Simulation summary

At the HSE06+D3 level, Cs2Te in Pnma, no. 62 shows a calculated direct band gap of 2.79 eV, a calculated band gap with SOC of 2.65 eV, a calculated density of 4.75 g/cc and an energy above the convex hull of competing phases of -157 meV per atom.
According to DFT-r2SCAN, Al2Ge3O9 in P-1 has a bulk elastic modulus of 237 GPa.
At the DFT-r2SCAN level, a Lu15In4TiN20(01-15) slab in R3m, no. 160 shows a surface energy of 1.21 J m-2.
At the r2SCANh level, Y8SnTa3O21 in C2, no. 5 shows a calculated energy gap of 2.45 eV.
According to DFT-r2SCAN, CsBeScSe3 in Cmcm, no. 63 has a calculated density of 4.36 g/cc, an energy above the convex hull of competing phases of -36 meV per atom and a cohesive energy Ec of 4.26 eV atom⁻¹.
At the r2SCAN+rVV10 level, a Mg4ON2(100) slab in Fd-3m, no. 227 shows an ionization potential (IP) of 3.96 eV.
At the DFT-r2SCAN level, CdSnTe2 in R-3m, no. 166 shows a net magnetic moment μ of 0.00 μ_B/atom.
According to r2SCAN+rVV10, LaNd3Ag4Cl16 in P-4, no. 81 has a calculated density of 4.25 g/cc and an energy above the convex hull of competing phases of 39 meV per atom.
At the DFT-r2SCAN level, HfV15B16 in Pmm2 shows a bulk elastic modulus of 278 GPa.
According to r2SCAN+rVV10, trechmannite (AgAsS2) has an average surface energy γ_avg of the Wulff particle of 0.37 J m-2, a surface area fraction of the dominant form on the equilibrium crystal shape of 66 %, an equilibrium crystal shape (ECS) flatness of 1.43, an elongation of the equilibrium morphology of 1, a Wadell sphericity of the Wulff polyhedron of 0.89 and a 5 nm particle formation energy of -0.111 eV atom⁻¹.
According to DFT-r2SCAN, a LiCuSi2B12(11-20) slab in R3m, no. 160 has a surface energy of 2.00 J m-2.
Experimentally, In0.5Al0.5N (alloy, wurtzite, P63mc) has an optical gap of 2.56 eV (film, sputtered on sapphire, degenerate n-type 10^20-10^21 cm-3, Burstein-Moss shifted). At the DFT-HSE06 level, ordered In0.5Al0.5N in Cm, no. 8 shows a calculated energy gap of 2.70 eV.